According to r²SCAN+D3(BJ), B4Te3SeS4 (P1) (remark: doubtful: the cell and its end members may not have kept one structure) has an energy of mixing ΔE_mix (reference states: BSeS and BTeS, both in space group P-1) of 2.123 meV/atom.
According to vdW-DF3-opt2, B4TeSe3S4 (P1) (remark: doubtful: it includes the strain energy of another functional's geometry) has an energy of mixing ΔE_mix (reference states: BSeS and BTeS, both in space group P-1) of 3.586 meV/atom.
At the DFT (LDA) level, ordered BTe₀.₅Se₀.₅S (P-1, no. 2) (remark: doubtful: it includes the strain energy of another functional's geometry) shows an energy of mixing ΔE_mix (reference states: BSeS and BTeS, both in space group P-1) of 1.484 meV/atom.